solid Cu2(C6H6F9O3P)4(O2CCF3)2 (C6H6F9O3P has SMILES FC(F)(F)COP(OCC(F)(F)F)OCC(F)(F)F) (molecular crystal, space group P21/c, 2 formula units per primitive cell, an ordered model of a disordered crystal) was studied in rev-vdW-DF2, where its average Cu–O bond length equals 2.061 Å, its average Cu–P bond length equals 2.193 Å, its shortest intermolecular fluorine–hydrogen contact distance equals 2.38 Å, its shortest nonbonded F...F distance between molecules equals 2.71 Å, its shortest intermolecular fluorine–carbon contact distance equals 3.03 Å and its shortest intermolecular copper–fluorine contact distance equals 4.35 Å.